DFT results

GGA-PBEsol run on NbCaB4 (space group P6/mmm, hexagonal), (11-20)-oriented surface, 6.2 Å slab finished: density of states within about 0.2 eV of the Fermi energy = 0.556 states/eV per atom
r2SCAN+rVV10 run on zinc-blende CdS (space group F-43m), Cr substituting for Cd, 1 in 16 finished: net spin magnetization integrated over the cell = 4 Bohr magnetons, largest local spin magnetic moment μ_spin = 3.486 Bohr magnetons
r2SCAN+rVV10 run on Sc6As2SeS3 (space group C2, monoclinic) (remark: doubtful: it includes the strain energy of another functional's geometry) finished: ΔHf = -1.97 eV per atom
HSE run on Ni6Ir2Mn (space group P-1, triclinic), (100)-oriented surface, 8.6 Å slab (remark: not the ground state) finished: vacuum work function = 4.59 eV
HSE run on VRb2Cl5Br (space group I4mm, tetragonal), tantalum atom occupying a vanadium lattice site, substitution level 1/4 finished: density of states within about 0.4 eV of the Fermi energy = 0.002 states/eV per atom, net spin magnetization integrated over the cell = 4 Bohr magnetons, largest local spin magnetic moment μ_spin = 1.844 Bohr magnetons
GGA-PBEsol run on AuSrAs (space group I4_1md, tetragonal) finished: ΔHf = -0.87 eV per atom
PET-OMat-S (machine-learned potential) run on InSb2Se (space group P-1, triclinic), (010)-oriented surface, 20.9 Å slab finished: surface energy per unit area = 0.02 J/m2
r²SCAN run on In2AgNi2, (11-20)-oriented film, thickness ≈ 9 Å, Co substituted for the outermost Ag finished: vacuum work function = 4.41 eV